First-principles data

| crystal | space group | system | functional | remark | result |
|---|---|---|---|---|---|
| Ti3CN2 | P21/m | Ge substituting for C, 1 in 4 | SG4 | doubtful: it includes the strain energy of another functional's geometry | substitution energy 4.4 eV |
| ordered Au2Sn0.5Si0.5Sb | Imma, No. 74 | - | HSE06 | - | calculated band gap 0.0 eV |